Relaxed structures from a DFT study of a Ga dangling bond (backed by three As) near the interface of HfO2 on GaAs(110)

They can include metastable forms and reference structures, such as a clean host or a free molecule. Learned potentials proposed many of the starting structures, and made any amorphous part.

A reaction's end (As48Ga48H5Hf39O79, net moment 1 μB), relaxed in HSE06:
219
Lattice="11.3358 0 0 0 12.0234 0 -0.0142 0.5917 27.5038" pbc="T T T"
As 7.055 0.122 0.02
Ga 8.208 2.283 0.1
As 1.264 0.117 0.3
As 6.909 4.391 0.287
Ga 2.859 2.049 0.44
As 1.366 4.045 0.462
Ga 8.703 10.388 0.485
Ga 8.526 6.169 0.644
Ga 2.669 10.164 0.578
As 1.291 8.099 0.727
As 7.354 8.32 0.656
Ga 2.639 6.053 0.809
Ga 5.876 0.193 2.225
As 9.837 2.187 2.192
Ga 0.043 0.241 2.405
As 4.331 2.123 2.424
Ga 5.686 4.184 2.422
As 4.335 10.25 2.375
Ga 0.006 4.087 2.474
As 4.347 6.221 2.51
Ga 5.729 8.25 2.517
As 9.988 6.144 2.568
As 9.983 10.261 2.559
Ga 11.278 8.213 2.718
Ga 8.555 2.165 4.306
As 1.469 0.218 4.432
As 7.12 0.177 4.375
As 1.508 4.157 4.424
As 7.115 4.154 4.431
Ga 2.911 10.248 4.41
Ga 2.961 2.163 4.456
Ga 2.899 6.192 4.503
Ga 8.512 6.159 4.506
As 7.146 8.203 4.51
Ga 8.538 10.229 4.519
As 1.51 8.216 4.565
As 9.977 2.186 6.338
Ga 5.747 0.177 6.408
Ga 0.082 4.177 6.414
As 4.309 10.213 6.436
Ga 0.071 0.194 6.464
As 4.329 2.169 6.487
Ga 5.737 4.172 6.469
As 4.333 6.186 6.505
As 9.989 6.183 6.46
Ga 0.069 8.196 6.544
Ga 5.727 8.208 6.501
As 9.998 10.203 6.499
Ga 8.579 2.185 8.356
As 1.528 4.187 8.398
Ga 2.898 10.215 8.448
As 7.179 12.186 8.409
As 1.473 0.182 8.5
Ga 2.913 2.163 8.488
As 7.149 4.18 8.481
Ga 2.934 6.191 8.524
Ga 8.571 6.186 8.451
As 1.515 8.184 8.522
As 7.156 8.204 8.505
Ga 8.61 10.188 8.518
As 10.059 2.195 10.32
Ga 0.154 4.19 10.394
As 10.025 6.17 10.418
Ga 5.745 12.183 10.398
As 4.312 2.148 10.503
Ga 5.695 4.176 10.487
Ga 5.709 8.236 10.496
As 4.267 10.218 10.472
As 10.083 10.157 10.517
As 4.326 6.207 10.566
Ga 0.146 8.14 10.552
Ga 0.109 12.206 10.566
Ga 8.558 2.257 12.207
Ga 8.466 6.208 12.283
As 7.335 12.172 12.279
As 1.617 4.156 12.369
As 7.119 4.183 12.476
As 7.123 8.237 12.495
Ga 8.665 10.134 12.498
Ga 2.836 10.215 12.501
Ga 3.008 2.115 12.609
As 1.56 8.105 12.599
Ga 3.076 6.121 12.727
As 1.444 12.225 12.677
As 10.024 2.294 14.148
Ga 5.817 12.102 14.1
Ga 0.045 4.374 14.186
As 9.787 6.255 14.292
Ga 11.264 8.248 14.422
As 4.234 10.256 14.44
Ga 5.684 8.282 14.519
As 4.437 2.05 14.603
Ga 5.881 4.082 14.639
As 9.851 10.203 14.684
Ga 11.175 12.247 14.653
As 4.475 6.134 14.835
H 7.914 6.402 14.956
H 8.983 2.354 15.24
O 1.157 5.031 15.443
O 6.494 11.732 15.867
O 7.177 3.868 16.141
O 6.764 8.875 16.059
H 7.562 8.306 16.182
O 0.438 8.031 16.309
O 0.069 0.796 16.514
Hf 8.44 5.487 16.654
Hf 4.307 11.975 16.705
O 9.812 4.089 16.835
Hf 1.58 6.245 16.838
O 8.74 7.789 17.17
Hf 7.079 10.557 17.306
O 2.926 1.224 17.404
O 6.523 6.196 17.411
Hf 10.319 9.057 17.358
O 2.623 10.764 17.476
Hf 10.489 2.453 17.609
O 3.182 7.471 17.56
O 5.515 1.195 17.661
O 2.876 4.883 17.68
Hf 6.743 2.633 17.77
O 5.105 10.379 17.782
O 9.057 10.686 17.761
O 5.056 3.813 17.885
O 8.645 1.672 18.016
Hf 4.615 5.899 17.989
Hf 1.235 12.205 18.086
O 0.386 5.704 18.224
O 1.092 2.551 18.266
Hf 3.197 3.005 18.405
Hf 3.5 9.256 18.462
O 0.143 10.361 18.585
O 8.721 5.782 18.697
Hf 7.361 7.369 18.837
O 10.491 7.993 19.126
O 10.872 0.962 19.183
O 5.163 7.608 19.207
O 7.221 9.291 19.207
O 7.119 11.727 19.254
Hf 9.126 11.999 19.423
O 7.054 3.227 19.728
O 10.4 3.555 19.706
Hf 10.524 5.97 19.694
O 2.046 9.045 19.901
O 1.942 0.713 19.989
O 4.862 5.206 20.034
O 4.293 2.175 20.086
O 2.246 3.791 20.082
O 4.103 10.342 20.204
Hf 0.697 2.461 20.428
Hf 0.041 9.271 20.387
Hf 6.16 10.485 20.532
O 7.235 6.952 20.822
Hf 8.716 3.463 20.913
O 9.916 10.678 20.924
O 8.807 1.327 20.984
Hf 5.458 3.479 21.036
O 0.602 6.391 21.134
Hf 5.208 6.827 21.21
Hf 3.444 0.629 21.267
O 9.326 5.356 21.254
O 3.25 7.089 21.484
O 5.397 12.131 21.512
Hf 2.232 5.182 21.597
O 10.002 8.131 21.691
Hf 3.054 9.181 21.743
O 5.245 8.853 21.838
O 0.139 1.315 22.07
O 0.87 3.72 22.144
O 7.16 4.368 22.133
O 1.057 8.998 22.24
O 7.426 10.785 22.209
O 4.043 4.28 22.326
O 2.851 1.885 22.636
Hf 8.115 6.307 22.604
O 3.044 11.083 22.571
O 5.883 2.317 22.742
Hf 9.145 9.642 22.72
Hf 9.654 0.95 22.826
O 9.276 3.032 22.838
Hf 0.162 7.298 23.073
O 5.849 6.539 23.162
O 7.715 8.312 23.347
Hf 6.224 12.268 23.324
O 1.751 5.943 23.418
O 9.937 6.121 23.631
Hf 0.936 2.433 23.748
O 10.005 11.188 23.745
Hf 5.766 8.667 23.878
O 3.492 8.868 23.942
O 7.874 1.122 23.988
Hf 4.187 3.042 24.023
Hf 7.561 3.18 24.009
O 10.202 8.657 24.193
O 5.52 10.622 24.268
O 4.587 0.946 24.476
O 7.775 5.335 24.482
O 10.689 1.472 24.595
Hf 3.401 11.387 24.559
O 1.699 12.449 24.673
O 3.977 5.049 24.84
O 2.379 3.24 24.876
O 0.144 4.273 24.918
O 5.901 3.56 25.029
Hf 5.789 5.711 25.187
O 0.843 7.325 25.182
Hf 1.996 5.278 25.305
O 0.933 9.903 25.343
Hf 9.769 5.117 25.367
Hf 11.278 11.696 25.38
O 5.664 7.652 25.54
Hf 2.521 8.564 25.673
O 8.783 3.38 25.773
Hf 10.703 8.603 26.076
O 3.408 10.327 26.315
O 3.08 6.803 26.427
O 9.728 6.797 26.573
O 9.993 10.476 26.591
H 3.91 2.609 26.787
H 6.44 8.836 26.963
